Calculated properties

According to PBEsol+U, ZnSnCSe (I212121) (+0.75% uniaxial strain along [010]) has an energy relative to the unstrained cell of 0.220 meV/atom and a uniaxial stress, positive in tension of 0.517 GPa.

According to PET-OMat-S (machine-learned potential), CeCu2Ge2 (I4/mmm) ((001) in-plane biaxial strain of +2.25%) has an energy relative to the unstrained cell of 6.167 meV/atom and a mean in-plane stress, positive in tension of 2.381 GPa.

At the PET-OMat-S (machine-learned potential) level, N5Nb3Ta2 (P-6m2) ((0001) in-plane biaxial strain of +1.6%) shows an energy relative to the unstrained cell of 12.35 meV/atom and a mean in-plane stress, positive in tension of 10.84 GPa.

According to rev-vdW-DF2, MoSe2Te2W (P-6m2) ((0001) in-plane biaxial strain of +0.5%) has an energy relative to the unstrained cell of 0.602 meV/atom and a mean in-plane stress, positive in tension of 0.912 GPa.

According to MACE-MPA-0 (machine-learned potential), LaNbO6Pb2 (C2/m) ((010) in-plane biaxial strain of +1%) has an energy relative to the unstrained cell of 1.588 meV/atom and a mean in-plane stress, positive in tension of 1.573 GPa.

According to PET-OMAD-S (machine-learned potential), epsilon-Fe (+1.5% [11-20] uniaxial strain) has an energy relative to the unstrained cell of 3.067 meV/atom and a uniaxial stress, positive in tension of 6.494 GPa.

At the PET-OMAD-S (machine-learned potential) level, hexagonal CdSe ((0001) in-plane biaxial strain of -1.2%) shows an energy relative to the unstrained cell of 2.046 meV/atom and a mean in-plane stress, positive in tension of -0.976 GPa.

According to MACE-MPA-0 (machine-learned potential), Ag2CdSn (P3m1) (-1.5% biaxial strain in the (10-10) plane) has an energy relative to the unstrained cell of 1.252 meV/atom and a mean in-plane stress, positive in tension of -0.756 GPa.

At the MACE-MPA-0 (machine-learned potential) level, Ir3Rh (C2/m) (+1.12% shear strain between [100] and [010]) shows an energy relative to the unstrained cell of 1.031 meV/atom and a shear stress of 2.064 GPa.

According to MACE-MPA-0 (machine-learned potential), O6Pb2TiZr (Pmm2) ((010) in-plane biaxial strain of +2.25%) (remark: doubtful: it relaxed to a cell whose proportions differ from the given one's by over 8%) has an energy relative to the unstrained cell of 4.994 meV/atom and a mean in-plane stress, positive in tension of 2.289 GPa.

According to GFN1-xTB (tight binding), monoclinic Ga2O3 (+1% [010] uniaxial strain) has an energy relative to the unstrained cell of 0.489 meV/atom and a uniaxial stress, positive in tension of 1.451 GPa.

According to DFT-PBEsol, Sb2SnZn (I-42d) ((001) in-plane biaxial strain of +1.2%) has an energy relative to the unstrained cell of 1.709 meV/atom and a mean in-plane stress, positive in tension of 0.774 GPa.

According to DFT-PBE, AlInPSb (Pmm2) (+2% biaxial strain in (001), no Poisson relaxation) has an energy relative to the unstrained cell of 7.601 meV/atom and a mean in-plane stress, positive in tension of 2.289 GPa.

At the DFT-PBE level, a 2D sheet of Hf3Se8Ti (uniaxial strain of -0.5% in the sheet plane, transverse to the shortest primitive vector) shows an energy relative to the unstrained cell of 0.211 meV/atom and a uniaxial stress, positive in tension of -0.322 N/m.

At the PET-OMat-S (machine-learned potential) level, MoO6W (P4cc) (-2.25% biaxial strain in (001), no Poisson relaxation) shows an energy relative to the unstrained cell of 7.860 meV/atom and a mean in-plane stress, positive in tension of -4.379 GPa.

According to DFT-PBE, HgPbO3 (R32) (+2% biaxial strain in the (0001) plane) has an energy relative to the unstrained cell of 7.095 meV/atom and a mean in-plane stress, positive in tension of 3.863 GPa.

According to SevenNet-l3i5 (machine-learned potential), Al2CuO2S2 (Imma) (+1% [010] uniaxial strain) has an energy relative to the unstrained cell of 0.325 meV/atom and a uniaxial stress, positive in tension of 0.792 GPa.

According to PET-OMat-S (machine-learned potential), Ge2Si2TiZr (F222) (+1.5% biaxial strain in (001), no Poisson relaxation) has an energy relative to the unstrained cell of 5.634 meV/atom and a mean in-plane stress, positive in tension of 3.542 GPa.

According to SevenNet-l3i5 (machine-learned potential), GeSi2N4 (Imma) (+0.8% biaxial strain in the (001) plane) has an energy relative to the unstrained cell of 1.714 meV/atom and a mean in-plane stress, positive in tension of 3.809 GPa.

At the DFT-PBEsol level, AlN6Sc2Y3 (Cm) (+1.6% biaxial strain in (100), no Poisson relaxation) shows an energy relative to the unstrained cell of 8.569 meV/atom and a mean in-plane stress, positive in tension of 6.809 GPa.

At the DFT-PBE level, HfO6Pb2Zr (R3m) (+0.8% [0001] uniaxial strain) shows an energy relative to the unstrained cell of 0.345 meV/atom and a uniaxial stress, positive in tension of 1.169 GPa.

At the DFT-PBE level, Bi2Ge2Te5 (Cm) ((010) in-plane biaxial strain of +3%) shows an energy relative to the unstrained cell of 8.141 meV/atom and a mean in-plane stress, positive in tension of 1.246 GPa.

According to PET-OMat-S+D3(BJ) (machine-learned potential), MoSe8W3 (Pmm2) (+3% [010] uniaxial strain, lateral dimensions fixed) has an energy relative to the unstrained cell of 2.811 meV/atom and a uniaxial stress, positive in tension of 1.381 GPa.

At the MACE-MPA-0 (machine-learned potential) level, InGaNSb (R3m) (-1% biaxial strain in the (0001) plane) shows an energy relative to the unstrained cell of 1.194 meV/atom and a mean in-plane stress, positive in tension of -0.857 GPa.